Computed values

CsMgBi in P4/nmm, (100) surface, 5.0 Å film; PBEsol; valence band maximum below the vacuum level 2.64 eV
monoclinic Ga₃TeSeS in Cm, ultrathin sheet, 1L; HISS+SOC (remark: doubtful); valence band maximum below the vacuum level 5.80 eV
tetragonal In₂BaTe₄ (100) surface in I422, 8.5-Å-thick slab; PBEsol; valence band maximum below the vacuum level 5.49 eV
orthorhombic Sn₂SrTe₃ (010) surface in Immm, 9.6-Å-thick slab; BEEF-vdW; valence band maximum below the vacuum level 4.42 eV
KNO2 in P21/c, (001) surface, 16.8 Å film; PBEsol; valence band maximum below the vacuum level 5.12 eV
monoclinic MoWS₂Te₂ in Pm, ultrathin sheet, 2-layer; TM (remark: doubtful); valence band maximum below the vacuum level 5.81 eV
cubic SrBa₂SeO₆ (110) surface in Fm-3m, 8.8-Å-thick slab; r²SCAN; valence band maximum below the vacuum level 4.93 eV
triclinic CoAuF₆ in P-1, ultrathin sheet, 3-layer; rVV10; valence band maximum below the vacuum level 8.24 eV
orthorhombic BiInO₄ (010) surface in Cmmm, 10.6-Å-thick slab; v2-sregTM; valence band maximum below the vacuum level 7.45 eV
PbPo in Fm-3m, (001) surface, 9.9 Å film; HSE06; valence band maximum below the vacuum level 4.69 eV
trigonal Cu₂SrSe₂ (11-20) surface in P-3m1, 6.2-Å-thick slab; rev-vdW-DF2; valence band maximum below the vacuum level 3.86 eV
orthorhombic Bi₂MgBa₂ (100) surface in Cmc2₁, 9.9-Å-thick slab; LDA; valence band maximum below the vacuum level 3.71 eV
tetragonal IrCs₂FCl₅ (100) surface in I4mm, 7.1-Å-thick slab; HSE03 (remark: doubtful: this k-mesh is coarse for a metal); valence band maximum below the vacuum level 6.81 eV
monoclinic Zr₂SSeTe₂ in Pm, ultrathin sheet, 1L; HSE06+D3(BJ); valence band maximum below the vacuum level 5.12 eV
hexagonal CdO (10-10) surface in P6₃/m, 19.7-Å-thick slab; r²SCAN; valence band maximum below the vacuum level 5.16 eV
orthorhombic Al₂PAs (100) surface in Pmn2₁, 5.9-Å-thick slab; r²SCAN; valence band maximum below the vacuum level 5.87 eV